First-principles data

Crystal & Space group & Theory & Mean Bader basin volume (Ba) [Å³] & Mean Bader basin volume (Ga) [Å³] & Mean Bader basin volume (Se) [Å³] \\
\hline
BGSe & Pc & r2SCAN+rVV10 & 30.4 & 14.2 & 32.4 \\